{"formula": "antipolar Pbca phase of ZrO2 with uncompensated oxygen vacancies at 3.12% of the oxygen sites", "case": "in-plane lattice fixed to that of the (001)-oriented polar phase under -2% biaxial strain, own lowest-energy orientation, Zr32O62 supercell", "xc": "r²SCAN+rVV10", "average Bader charge per Zr atom [e]": 2.61, "average Bader charge per O atom [e]": -1.35}
{"formula": "ZrO2:Ti (Pca2₁, Ti on 12.5% of cation sites)", "case": "(111) film, -2% biaxial strain, one Zr28Ti4O64 SQS", "xc": "r²SCAN+rVV10", "average Bader charge per Zr atom [e]": 2.69}